[RPBE//rev-vdW-DF2] reaction Ti(CH3NCH2)(N(CH3)2)* → Ti(N(CH3)2)* + CH3NCH2* on Si/Ti-terminated C54-TiSi2(131) (axes a < b < c) (remark: this method puts whole depositions too far uphill): reaction energy (each species adsorbed separately) = 1.04 eV
[HSE06-D3(BJ)//r2SCAN+rVV10] native oxide of tungsten, modeled as amorphous WO3 with 4.1 OH per nm², reaction O-H* + Hf(MeCp)2Me2 → O-Hf(MeCp)2Me* + CH4 (Hf(MeCp)2Me2 = dimethylbis(methylcyclopentadienyl)hafnium), in-plane cell area 1.46 nm² (remark: r2SCAN+rVV10 missed its lab check on barriers; one patch of a glass that a learned potential made): activation barrier (from the adsorbed state) = 0.04 eV, transition-state energy (relative to the separated reactants) = -0.90 eV
[optB88-vdW//rev-vdW-DF2] the reaction Mo(NH2)(Cp)* → Mo(Cp)* + NH2* on Mo/N-terminated β-Mo2N(001) (remark: this method puts whole depositions too far uphill): reaction energy (each species adsorbed separately) = 0.37 eV
[r2SCAN+rVV10 with HSE06 band edges] gamma-InSe (R3m), interstitial W, in the growth that favours it most, with chemical potentials relative to the elements of 0 eV for W (remark: a lower state may be missing; not checked against measurements): formation energy with Fermi level at valence band top (charge +2) = 3.66 eV, formation energy with Fermi level at valence band top (charge +1) = 4.33 eV, formation energy with Fermi level at valence band top (charge 0) = 4.69 eV, formation energy with Fermi level at valence band top (charge -1) = 5.87 eV, formation energy with Fermi level at valence band top (charge -2) = 7.28 eV, formation energy with Fermi level at valence band top (charge -3) = 8.86 eV
[scalar-relativistic CCSD(T)] isolated neutral Cl–Hf atom pair, lowest state found, E(AB) − E(A) − E(B) (remark: not checked against measurements; lacks spin-orbit coupling, which matters here): interaction energy (1.6 Å apart) = 6.334 eV, interaction energy (1.8 Å apart) = -0.891 eV, interaction energy (2 Å apart) = -3.974 eV
[B2GP-PLYP-D3(BJ)//ωB97X-D3(BJ)] neutral loss of OH on electron ionization of gaseous SiCl(OH)2 (products: SiCl(OH)⁺ + OH + 2 e⁻) (remark: not checked against measurements): thermochemical threshold energy at 0 K = 12.76 eV
[PBE0-D3(BJ)//ωB97X-D3(BJ)] gaseous CF3Br, name: bromotrifluoromethane (remark: a structure keeps a stray imaginary mode): adiabatic ionization energy = 11.19 eV
[rev-vdW-DF2//r2SCAN+rVV10] bare Ru(0001) surface, reaction MoO2Cl2 → MoO2Cl2* (between the inhibitors) at a full inhibitor layer of butanethiol (bound by BuSH → C4H9S* + ½ H2; 5.7 per nm²), less one molecule per cell,, in-plane cell area 1.57 nm² (remark: not checked against measurements; the adsorbed precursor is ionized, so this holds only at about one per cell; the top may be a constrained point on the way into the layer): activation barrier (from the adsorbed state) = 0.48 eV